Calculated properties

## t-Hf<sub>0.5</sub>Zr<sub>0.5</sub>O<sub>2</sub> (001) slab in vacuum (P42/nmc, 6 cation layers), indexed using lattice parameters 3.6, 3.6 and 5.2 Å, alternating planes of hafnium and zirconium, uptake of 1 HF per 26 Å² cell on each face
r2SCAN+rVV10 results
remark: not checked against measurements; the film left that phase as it relaxed, and what it became depends on the search; sensitive to the arrangement of H
effective coordination number (ECN) in cation layer 1, counting from the face with higher E<sub>vac</sub>: 6.1
effective coordination number (ECN) in cation layer 2, counting from the face with higher E<sub>vac</sub>: 6.6
effective coordination number (ECN) in cation layer 3, counting from the face with higher E<sub>vac</sub>: 6.6
effective coordination number (ECN) in cation layer 4, counting from the face with higher E<sub>vac</sub>: 6.6
effective coordination number (ECN) in cation layer 5, counting from the face with higher E<sub>vac</sub>: 6.6
effective coordination number (ECN) in cation layer 6, counting from the face with higher E<sub>vac</sub>: 6.0

## brookite TiO<sub>2</sub>(010) (Pbca, free-standing slab, 6 cation layers), H<sub>2</sub>O adsorbed on both surfaces at 2 per 47 Å² each, indexed to lattice parameters 9.2, 5.4 and 5.1 Å
r2SCAN+rVV10 results
remark: not checked against measurements
ECN of cation layer 1 from each surface, averaged over the two sides: 5.0
ECN of cation layer 2 from each surface, averaged over the two sides: 5.6
ECN of cation layer 3 from each surface, averaged over the two sides: 5.7

## a free-standing (100) film of 6 cation layers cut from monoclinic (P21/c) HfO2, with 1 × (3 O replaced by 2 N) on each face per 27 Å² cell
r2SCAN+rVV10 results
remark: not checked against measurements
ECN of cation layer 1 from each surface, averaged over the two sides: 4.6
ECN of cation layer 2 from each surface, averaged over the two sides: 6.6
ECN of cation layer 3 from each surface, averaged over the two sides: 6.8